Calculated properties

formula; symmetry; functional; states at the Fermi level [per eV per atom]
Nb6Ru5Pt; C2/m; r2SCAN; 0.72
In2SnBi; P4mm, No. 99; r2SCAN+rVV10; 0.51